Calculated properties

1. freestanding ZrO2 membrane with (001) faces and 6 cation layers, derived from the polar oIII polymorph (Pca2_1), 1 Ti_Zr per 1×2 surface cell (53 Å²) in cation layer 1 from the P− surface, 2 × (OH⁻ on P+, H⁺ on P−) adsorbed per cell, polar axis ∥ [001]: r²SCAN+rVV10 (remark: not checked against measurements) mean change on doping in the bond vectors of cation layer 1, counted from the polarization's positive face 0.00 angstrom, mean change on doping in the bond vectors of cation layer 2, counted from the polarization's positive face 0.00 angstrom, mean change on doping in the bond vectors of cation layer 3, counted from the polarization's positive face 0.00 angstrom, mean change on doping in the bond vectors of cation layer 4, counted from the polarization's positive face 0.01 angstrom, mean change on doping in the bond vectors of cation layer 5, counted from the polarization's positive face 0.05 angstrom, mean change on doping in the bond vectors of cation layer 6, counted from the polarization's positive face 0.12 angstrom
2. 4H-SiC, arsenic–phosphorus defect pair (As_Si–P_C), h site of C, k site of Si, net magnetization 0 μB in the +2 charge state and 1 μB in the +1 charge state, +2 charge state in a metastable structure: DD-r²SCAN (remark: the same atoms are lower as another defect; one charge is never the lowest (negative U); the pair isn't bound at some charges; such values missed their lab check) structural relaxation energy of the q = +2 state from the atomic positions of the q = +1 state 0.80 eV, SHR in charge state +2, from the geometry of charge state +1 21, effective phonon frequency ħΩ for charge state +2 in the +2/+1 configuration coordinate diagram 35 meV, effective phonon frequency ħΩ for charge state +1 in the +2/+1 configuration coordinate diagram 31 meV, luminescence band width at 0 K for capture of a hole by the defect with charge +1 0.44 eV
3. amorphous In-Ga oxide (In:Ga = 3:1), In atom (with a share of the trapped electrons; neighbours O at 2.18, 2.23, 2.25, 2.26 and 2.34 Å; nearest metal In at 2.78 Å; 1.97 Å from the defect) at an O vacancy with one H 2.3 Å away (charge -1; as H on metal; the missing O was bonded to 3 In; the metals nearest to the vacant site are In at 1.3 Å, In at 2.0 Å, In at 2.5 Å, In at 3.7 Å and In at 3.8 Å): r²SCAN (remark: such values missed their lab check, which had only other elements; a learned potential made the glass; the structure isn't a minimum in HSE06; it may ionize in a larger cell; metals trap two of the electrons, and in HSE06 such forms are almost never as stable as charge +1) ¹¹⁵In NQCC (C_Q) -179 MHz, EFG asymmetry parameter η 0.80
4. interstitial H in amorphous In-Ta oxide (In:Ta = 5:1), mean over 3 sites with 1 In + 1 Ta around the site: HSE (remark: a learned potential made the glass; probably too shallow; leaves out levels buried in the valence band) position of the filled H Kohn–Sham state relative to the CBM at charge -1 -2.25 eV
5. the gas-phase dissociation V(tBu)Cl3 → VCl3 + tBu: ωB97M-V//ωB97X-D3(BJ) (remark: not checked against measurements) BDE at 0 K 1.56 eV
6. homogeneous gas-phase protolytic reaction between NiCl2 and PH3 producing Ni(PH2)Cl and HCl: ωB97M-V//ωB97X-D3(BJ) (remark: this method missed its lab check on activation energies; the saddle lies below the separated products) enthalpy of activation at 298 K (triplet pathway, from separated reactants) 78.6 kJ/mol
7. reaction Al(CH3CH(CH2)CH3)3(g) + 1/4 [CuCl]4(g) → Cu(s) + Al(CH3CH(CH2)CH3)2Cl(g) + CH3C(CH2)CH3(g) + 1/2 H2(g): r²SCAN+rVV10//rev-vdW-DF2 (remark: this method missed its lab check, putting depositions too far uphill) reaction energy without zero-point or thermal corrections -0.68 eV, ΔrG at 200 °C, pi = 1 bar for every gas -1.69 eV, ΔrG at 300 °C, pi = 1 bar for every gas -1.88 eV, ΔrG at 400 °C, pi = 1 bar for every gas -2.06 eV
8. SiO2 on unstrained Si0.25Ge0.75(001), Ge atom (bonded to 2 Si at 2.45 to 2.46 Å and 1 Ge at 2.54 Å; 0.0 Å from the defect's centre; 0.7 Å into the Si0.25Ge0.75 from the interface) at a Ge dangling bond (backed by two Si and one Ge) (charge -1; 0.7 Å into the Si0.25Ge0.75 from the interface) in a stack: HSE (remark: one small model of the interface; the alloy is an ordered stand-in) q_IAO(Ge) in the ground state -0.31 e
9. amorphous ternary oxide containing gallium and zinc in a mole ratio of 1 to 5, Zn atom (bonded to 4 O; 2.38 Å from the defect) at interstitial H (charge -1; as a hydroxyl; nearest metals Zn at 2.4 Å, Zn at 2.5 Å, Zn at 2.5 Å, Zn at 2.6 Å and Ga at 2.8 Å): r²SCAN (remark: such values missed their lab check; a learned potential made the glass; metals trap two of the electrons, and in HSE06 such forms are almost never as stable as charge +1; includes a lasting rearrangement of the glass; the sign means little, as η is near 1) ⁶⁷Zn quadrupole coupling constant (C_Q) -14.9 MHz, EFG asymmetry parameter η 0.96
10. amorphous In-Ga-Zn oxide (In:Ga:Zn = 4:1:1), In atom (bonded to 6 O; 3.02 Å from the defect) at interstitial H (charge +1; as a hydroxyl; nearest metals Ga at 2.6 Å, In at 2.6 Å, In at 2.8 Å, In at 3.0 Å and In at 3.3 Å): r²SCAN (remark: not checked against measurements; a learned potential made the glass; the structure isn't a minimum in HSE06; includes a lasting rearrangement of the glass; without the cell's charged background, about 0.2 eV higher per unit of positive charge; with the core hole its sign may differ) initial-state ΔBE(In 1s) vs. the In mean in the defect-free film 0.59 eV, initial-state chemical shift of the In 1s XPS binding energy from the same atom's defect-free value 0.28 eV
11. the gas-phase oxidative addition MoI4 + HI → MoHI5: PW6B95-D3(BJ)//ωB97X-D3(BJ) (remark: the same calculation in ωB97M-V missed its lab check on transition metals' reaction enthalpies) H(products) − H(reactants) at 298 K 77.8 kJ/mol
12. the reactant complex of the gas-phase protolysis In(CH3O)F2 + CH3OH → In(CH3O)2F + HF, singlet: ωB97X-D3(BJ) length of the In–F bond that is cleaved in the reaction 1.97 angstrom, In–F Mayer BO (bond cleaved in the reaction) 0.77, length of the H–O bond that is cleaved in the reaction 0.97 angstrom, H–O Mayer BO (bond cleaved in the reaction) 0.93, indium–oxygen distance for the bond that the reaction forms 2.25 angstrom, MBO of the In–O bond that forms in the reaction 0.33
13. gaseous PH2(tBu), name: (tert-butyl)phosphine: G0W0@ωB97X-D3(BJ)//ωB97X-D3(BJ) EB of occupied level 1 (numbered from the HOMO, degenerate levels grouped) 9.4 eV, EB of occupied level 2 (numbered from the HOMO, degenerate levels grouped) 11.2 eV, EB of occupied level 3 (numbered from the HOMO, degenerate levels grouped) 12.1 eV, EB of occupied level 4 (numbered from the HOMO, degenerate levels grouped) 12.9 eV, EB of occupied level 5 (numbered from the HOMO, degenerate levels grouped) 13.3 eV, EB of occupied level 6 (numbered from the HOMO, degenerate levels grouped) 14.1 eV
14. C diffusion along the Σ5 (310)[001] symmetric tilt grain boundary in bcc W: r²SCAN (remark: this method missed its lab check) substitutional C energy relative to the most stable C site there 2.70 eV, interstitial carbon energy relative to the most stable carbon state there 0.00 eV
15. an O vacancy with Mg in place of Hf beside it near the interface of monoclinic HfO2(001) on amorphous SiO2, 0.7 Å into the monoclinic HfO2 from interface 1: TASK (remark: one site in one model; the same calculation in HSE06 missed its lab check) (0/-1) charge transition level above the VBM of monoclinic HfO2 4.78 eV
16. In on Hf's site near the interface of amorphous HfO2 on amorphous In3GaZn2O8, 5.6 Å into the amorphous HfO2 from interface 2, at a site bonded to 6 O: TASK (remark: one site in one model; a metastable level in HSE06; involves a charge at which the stack's own anions bond to each other; the same calculation in HSE06 missed its lab check) Fermi level above the amorphous In3GaZn2O8 VBM at which charge states +1 and 0 have equal formation energy 0.42 eV
17. aqueous Cd-Se scission with H3PO4 as the etching species (Cd(OH)(H2O)2-SeH cluster for CdSe), extra explicit H2O: 3, etchant: 1 mol/L, pathway: direct, no adduct: LC-ωPBE-D3(BJ)/SMD//B3LYP-D4 (remark: this method missed its lab check; the metal has fewer neighbors than in many solids, so may react far more easily than its film; the metal may hold too few waters; ωB97M-V's barriers on metals are below measured ones) overall free-energy barrier ΔG‡ (25 °C, largest climb from the reactants or any earlier minimum, even an off-pathway one) 47.7 kJ/mol, lg(k/s⁻¹) per bond from Eyring theory at 25 °C and c(etchant) = 1 mol/L 4.4
18. fluorinated m-HfO2(-111) with 18.3 F/nm², reaction Hf(tfac)3* + F* → Hf vacancy + HfF(tfac)3(g) (tfac = trifluoroacetylacetonate) at a top Hf atom (originally bonded to 6 F; already out on the surface, 6.3 Å from its lattice site), reconstructed surface, 1.31 nm² cell: r²SCAN+rVV10 (remark: not checked against measurements; a state may be metastable; crowded by its periodic images; the surface has many rebuilt forms, and lower ones may exist; the surface is metastable, as it has a lower form) etch product desorption energy 3.32 eV
19. Pca2₁ HfO2 with 6.25% La on cation sites, compensated by vacancies on 1.56% of O sites, ε = 0% (biaxial), (001) film, Hf30La2O63 SQS supercell, uniform P reversal, spacer and polar layers trading places: DFT-LDA (remark: the same calculation in r2SCAN+rVV10 missed its lab check; real films switch at far lower fields) intrinsic coercive field for forward switching, from the steepest slope of the energy path 20.0 MV/cm, theoretical intrinsic coercivity from the steepest slope of the polarization-reversal path, backward 9.4 MV/cm
20. amorphous HfO2 on amorphous Al2O3, O atom (bonded to 4 Hf at 2.00 to 2.37 Å; 2.2 Å from the defect's centre; 2.2 Å into the amorphous HfO2 from the interface) at an O vacancy (charge 0; 0.5 Å into the amorphous HfO2 from the interface) in a stack: r²SCAN ΔSCF on HSE06 geometries (remark: atoms' shifts narrowly missed their lab check; one small model of the interface) O 1s binding energy shift with respect to the same atom without the defect 0.39 eV
21. bare Ge(100), with buckled dimers (p(2×2)), one impact of a neutral 50 eV Ar atom, incident along the normal, aimed at a point 0.1 Å from the highest Ge atom, on a line that passes 0.10 Å from Ge at the top and 1.87 Å from Ge 1.6 Å below the top, slab at 0 K, depths below the host's highest atom, negative above it: r²SCAN molecular dynamics (remark: the slab is thin for this impact; one trajectory, not a mean) depth of the incident particle at 33.7 fs -1.51 angstrom, depth of the incident particle at 47.5 fs -2.09 angstrom, depth of the incident particle at 62 fs -2.71 angstrom
22. amorphous In-Ga-Zn-O (In:Ga:Zn = 1:3:6), Zn atom (bonded to 5 O; 3.13 Å from the defect) at interstitial H (charge -1; as H on metal; nearest metals In at 1.8 Å, Zn at 1.9 Å, Zn at 2.5 Å, Zn at 3.0 Å and Zn at 3.0 Å): r²SCAN (remark: not checked against measurements; a learned potential made the glass; usually not the lowest form at this charge; without the cell's charged background, about 0.2 eV higher per unit of positive charge; with the core hole its sign may differ) initial-state ΔBE(Zn 1s) vs. the Zn mean in the defect-free film -0.07 eV, initial-state chemical shift of the Zn 1s XPS binding energy from the same atom's defect-free value 0.03 eV
23. Ti-substituted ZnO (P63mc, Zn-site dopant fraction 1.39%, dopant density 5.9×10²⁰ cm⁻³), periodically repeated neutral dopants, lattice constants fixed at the undoped r2SCAN values: r²SCAN (remark: not checked against measurements) spin-orbit correction to the Fermi energy measured from the conduction band minimum of the undoped host with rigid bands at the same electron density 0.001 eV
24. exit-channel complex of the gas-phase protolysis Ti(CH3CH(CH3)O)4 + HCl ⟶ Ti(CH3CH(CH3)O)3Cl + CH3CH(CH3)OH, multiplicity: singlet: PW6B95-D3(BJ)//ωB97X-D3(BJ) (remark: not checked against measurements) enthalpy at 298 K with respect to the infinitely separated reactants -73.3 kJ/mol